DFT results

the reaction Ru(tmm)(CO)3* → Ru(CO)3* + tmm* on Al/Ru-terminated RuAl(110), tmm: trimethylenemethane; harmonic transition-state theory on RPBE//rev-vdW-DF2 (remark: DFT didn't follow the whole path); log10 of the reverse rate constant in s⁻¹ at 300 °C, per site at unit coverages 2.6; reactive sticking coefficient at 300 °C (log10) -0.8
H transfer to the surface (SiH4* → SiH3* + H*) on the Si-terminated NbSi2(10-12) slab with a preadsorbed Nb layer of 16.9 atoms nm⁻², slab area 1.53 × 10⁻¹⁴ cm² per cell; harmonic transition-state theory on r2SCAN+rVV10//rev-vdW-DF2 (remark: the same calculation in rev-vdW-DF2 missed its lab check on clean surfaces' barriers; the surface itself rearranges; the layer rearranges into a lower form than its reference; an adsorbed state may be short-lived; counts from the reactant's rearranged layer; the layer is metastable); log10 of the reverse rate constant in s⁻¹ at 300 °C, per site at unit coverages 5.1
the reaction Ru(cymene)* → Ru(cyclo[C(C(CH3)2)CHCHC(CH3)CHCH])* + H* on Ru(0001), cymene: p-cymene; harmonic transition-state theory on rev-vdW-DF2 (remark: this method missed its lab check on barriers; an adsorbate's ring lies on the surface, and has nearly left its metal); log10 of the reverse rate constant in s⁻¹ at 300 °C, per site at unit coverages 1.1
the reaction H2O2* → OOH* + H* on Ir(111) precovered with 1.9 (MeCp) per nm², 1.61 nm² cell; harmonic transition-state theory on optB88-vdW//rev-vdW-DF2 (remark: the same calculation in rev-vdW-DF2 missed its lab check on clean surfaces' barriers; an adsorbed state may be short-lived); log10 of the reverse rate constant in s⁻¹ at 300 °C, per site at unit coverages 7.2
decomposition of surface-bound HCOOH to surface-bound CHOH and O on Mo(321) with 9.0 coadsorbed CO per nm², slab area 1.11 × 10⁻¹⁴ cm² per cell; harmonic transition-state theory on r2SCAN+rVV10//rev-vdW-DF2 (remark: the same calculation in rev-vdW-DF2 missed its lab check on clean surfaces' barriers; the layer rearranges into a higher form than its reference, and a lower one may exist; the layer has a lower arrangement that the search missed; the barrier may be too high, as the path starts above the reactants' lowest state; the search may have missed a lower arrangement of the layer); log10 of the reverse rate constant in s⁻¹ at 300 °C, per site at unit coverages -0.7
SiHBr2_ads → SiHBr_ads + Br_ads on silicon-terminated tetragonal WSi2(112); harmonic transition-state theory on rev-vdW-DF2 (remark: this method missed its lab check on barriers; the surface itself rearranges; no saddle, as the path falls straight to the products); log10 of the reverse rate constant in s⁻¹ at 300 °C, per site at unit coverages 7.0
reaction Rh(CH2CHCHCH2)(Cp)* + O* → Rh(Cp)* + CH2CHCHCH2O* on Rh(211); harmonic transition-state theory on optB88-vdW//rev-vdW-DF2 (remark: the same calculation in rev-vdW-DF2 missed its lab check on barriers; an adsorbate's ring lies on the surface, and has nearly left its metal; the path may rise further; a much lower path may exist; only an estimate, as no saddle converged); log10 of the reverse rate constant in s⁻¹ at 300 °C, per site at unit coverages -6.5
reaction CO* → C* + O* on Al/Cu-terminated θ-CuAl2(101); harmonic transition-state theory on optB88-vdW//rev-vdW-DF2 (remark: the same calculation in rev-vdW-DF2 missed its lab check on barriers; the surface itself rearranges); log10 of the reverse rate constant in s⁻¹ at 300 °C, per site at unit coverages -6.0
dissociation of adsorbed SiH3SiH2 into adsorbed SiH3 and SiH2 on Si-terminated Mo3Si(110) with 4.4 preadsorbed Cl atoms per nm², slab area 1.35 × 10⁻¹⁴ cm² per cell; harmonic transition-state theory on optB88-vdW//rev-vdW-DF2 (remark: the same calculation in rev-vdW-DF2 missed its lab check on clean surfaces' barriers); log10 of the reverse rate constant in s⁻¹ at 300 °C, per site at unit coverages 6.0
Si2H6* + Br* → SiH3SiH2* + HBr* step on Si-terminated MoSi2(112) (tetragonal phase) at 6.5 nm⁻² Br precoverage, slab area 1.24 × 10⁻¹⁴ cm² per cell; harmonic transition-state theory on RPBE//rev-vdW-DF2 (remark: the surface itself rearranges; the layer rearranges into a higher form than its reference, and a lower one may exist; the layer has a lower arrangement that the search missed; the barrier may be too high, as the path starts above the reactants' lowest state); log10 of the reverse rate constant in s⁻¹ at 300 °C, per site at unit coverages -3.6
NiSi(010) surface step SiHC(CH3)(NCH3)2(ad) → SiC(CH3)(NCH3)2(ad) + H(ad) (Ni/Si-terminated, cell edges b < a < c); harmonic transition-state theory on optB88-vdW//rev-vdW-DF2 (remark: the same calculation in rev-vdW-DF2 missed its lab check on barriers; the surface itself rearranges; a pose that displaces a surface atom is lower); log10 of the reverse rate constant in s⁻¹ at 300 °C, per site at unit coverages 8.8
reaction NiCl2* + H* → NiCl* + HCl* on Ni-terminated δ-Ni2Si(100) (axes b < a < c) precovered with 11.5 H per nm², slab area 1.05 × 10⁻¹⁴ cm² per cell; harmonic transition-state theory on optB88-vdW//rev-vdW-DF2 (remark: the same calculation in rev-vdW-DF2 missed its lab check on clean surfaces' barriers; an adsorbed state may be short-lived; the layer rearranges into a higher form than its reference, and a lower one may exist; the path's real top is probably higher; only an estimate, as no saddle converged); log10 of the reverse rate constant in s⁻¹ at 300 °C, per site at unit coverages 5.5
the reaction CH4* → CH3* + H* on Al/Co-terminated CoAl(110) precovered with 4.4 AlCl per nm², 0.91 nm² cell; harmonic transition-state theory on RPBE//rev-vdW-DF2; log10 of the reverse rate constant in s⁻¹ at 300 °C, per site at unit coverages 5.7; log10(s_r) at 300 °C, with s_r the reactive sticking coefficient without blocking by the layer -10.3
cleavage of hydrogen from surface-bound CH3CH2CH3, with CH3CH2CH2 and H both staying adsorbed, on Mo5Si3(110) terminated by silicon; harmonic transition-state theory on RPBE//rev-vdW-DF2; log10 of the reverse rate constant in s⁻¹ at 300 °C, per site at unit coverages 2.2; reactive sticking coefficient at 300 °C (log10) -16.5
reaction Zr(MeCp)* + H* → Zr* + MeCpH* on Al-terminated D023-ZrAl3(110), MeCpH: 1-methylcyclopentadiene; harmonic transition-state theory on optB88-vdW//rev-vdW-DF2 (remark: the same calculation in rev-vdW-DF2 missed its lab check on barriers; the path's real top is probably higher; only an estimate, as no saddle converged); log10 of the reverse rate constant in s⁻¹ at 300 °C, per site at unit coverages 7.6